With DFT (PBE), we obtain for Zr11VO24 in #25 a CBM effective mass of 2.73 m_e.
With DFT (PBE), we obtain for In2GeSiO7 in #6 a CBM effective mass of 0.27 m_e.
With DFT (PBEsol), we obtain for InAlS3 in #8 (remark: doubtful) a CBM effective mass of 0.18 m_e.
Calculations on LiGaAsCl in #24 with rSCAN yield a CBM effective mass of 0.51 m_e.
With PBE+rVV10L, we obtain for lanthanum orthoniobate in #31 (remark: doubtful) a CBM effective mass of 3.85 m_e.
Calculations on anatase TiO2 in I41/amd with DFT (PBE) yield a CBM effective mass of 0.60 m_e. When it is measured, the electron mass is 1 m_e (anatase, smallest effective mass, slightly oxygen-deficient).
Calculations on NaPF4 in R-3m with r2SCAN meta-GGA (remark: doubtful) yield a CBM effective mass of 2.28 m_e.
With DFT (PBEsol), we obtain for PbLa2ZrO6 in #121 (remark: doubtful) a CBM effective mass of 1.99 m_e.
Calculations on ordered Sn0.2Si0.8C in #119 (shear strain of +1.8% between the [100] and [001] directions) with DFT (PBE) yield a CBM effective mass of 0.30 m_e.
Calculations on InAlBN3 in #156 with r2SCAN meta-GGA yield a CBM effective mass of 0.28 m_e.
Calculations on InGa2BN4 in #8 with PBE+D3(BJ) yield a CBM effective mass of 0.19 m_e.
With GFN1-xTB (tight binding), we obtain for ordered Ge0.125Si0.875 in #160 (biaxially strained by -2% in the (0001) plane) (remark: doubtful: the gap is so narrow that the bands may be inverted) a CBM effective mass of 0.32 m_e.
With DFT (PBE), we obtain for ordered Mg0.75Cd0.125Zn0.125O in #123 (-1% [001] uniaxial strain) a CBM effective mass of 0.27 m_e.
With r²SCAN+D3(BJ), we obtain for germanium(IV) oxide in #180 (lattice parameters set to TiO2 values) a CBM effective mass of 0.30 m_e.
With mBJ, we obtain for AlSc5GaN7 in Cm a CBM effective mass of 0.45 m_e.
With DFT (PBE), we obtain for Ga5AlP2As4 in #146 (P = 6 GPa) a CBM effective mass of 0.13 m_e.